Calculated properties

crystal & symmetry & case & functional & remark & result \\
\hline
interfacial O vacancy in the SiO2/Si(001) model 3 & - & 0.9 Å into the Si from interface 1, total charge +1, reaction: Si-H-Si → Si-Si + H on a nearby anion & r2SCAN + transition-state theory with a kT/h prefactor & one path at one site in one model; not checked against measurements & log10 of the zero-point-energy-corrected forward reaction frequency in Hz (s⁻¹) at 125 °C -9.6; log10 of the zero-point-energy-corrected forward reaction frequency in Hz (s⁻¹) at 400 °C -0.2; log10 k_−1 (k_−1 in s⁻¹, reverse step, ZPE-corrected) at 125 °C 2.9; log10 k_−1 (k_−1 in s⁻¹, reverse step, ZPE-corrected) at 400 °C 7.2 \\
ScN & Fm-3m & in tension along [100], other stresses relaxed & HSE06 on r2SCAN geometries & past the first instability in r2SCAN; on a coarse k-mesh that may miss the band edges & band-gap energy at the highest point of the r2SCAN stress–strain curve 1.20 eV \\
solid Mo(C9H14N2)(CO)5 (C9H14N2 has SMILES C=CCN1[C-]=[N+](CC=C)CC1) & - & molecular crystal, space group P21/c, Z = 4 in the primitive cell, hypothetical structure based on the W analogue & r2SCAN+rVV10//rev-vdW-DF2 & the same calculation in rev-vdW-DF2 missed its lab check on differences between like compounds & static sublimation energy without vibrational contributions 138.1 kJ/mol; enthalpy of sublimation at 298 K 132.8 kJ/mol \\
the reaction RuCl4* → RuCl3* + Cl* on Al-terminated RuAl(100) precovered with 14.9 Al per nm² & - & 1.07 nm² cell & optB88-vdW//rev-vdW-DF2 & the same calculation in rev-vdW-DF2 missed its lab check on clean surfaces' barriers; an adsorbed state may be short-lived; the saddle has no imaginary mode on a rigid slab; the layer is metastable; the saddle is mainly another motion than the bond's breaking & Ea from the adsorbed reactant 0.08 eV \\
diamond-cubic Ge & - & H_{i} center, at the measured lattice, charge 0, spin 1/2, about D3d symmetry, nucleus: Ge with 1 H at 1.68 Å and 3 Ge at 2.41 to 2.42 Å, with the most spin, mean of 2 alike & hybrid DFT (HSE06) & this charge is never the stable one; probably depends on the cell's size & net unpaired spin inside the atomic Voronoi polyhedron 0.159 electrons; s contribution to the site's PAW-sphere spin magnetisation 0.020 electrons; l = 1 component of the spin population in the atom's PAW sphere 0.102 electrons; d contribution to the site's PAW-sphere spin magnetisation -0.001 electrons \\
V_In near the Al2O3/In-terminated InP(001) interface & - & depth 1.2 Å into InP from interface 1 (top cation-terminated InP(001)/Al2O3 interface), bonded to 2 O and 2 P & hybrid DFT (HSE06) & one site in one model; the defect moves or rebonds away from this site; a charge may be bound only by the small cell & total spin magnetic moment (q = +2) 1 μ_B; shortest O–P separation across the vacancy, charge state +2 1.58 Å; maximum on-site spin moment from Hirshfeld partitioning, on In, charge state +2 0.43 μ_B \\
one cesium atom on an unsupported 1H-NbS2 monolayer with a pair of sulfur vacancies stacked directly above one another in the two faces & - & - & rev-vdW-DF2 & the same calculation in r2SCAN+rVV10 missed its lab check; a lower state that displaces an atom of the sheet isn't counted & binding energy at the most stable site, relative to the free atom (positive = bound) 3.57 eV; relative energy of the deepest site (zero: Cs atom in its bulk) -2.85 eV; most favorable site energy, adatom on the perfect sheet as reference 0.21 eV \\
ZrHfO4 & Pc & N_{i} center, μ_tot(q = +5) = 0 μB, μ_tot(q = +4) = 1 μB, q = +4 in a metastable atomic configuration & HISS & one charge is never the lowest (negative U); an unsure charge correction; one vibration describes it poorly; a lower structure may be missing; such values missed their lab check & Huang–Rhys factor in charge state +5, starting from the geometry of charge state +4 31; effective phonon energy at charge +5, +5/+4 configuration coordinate 63 meV; Huang–Rhys factor in charge state +4, starting from the geometry of charge state +5 110; effective phonon energy at charge +4, +5/+4 configuration coordinate 38 meV \\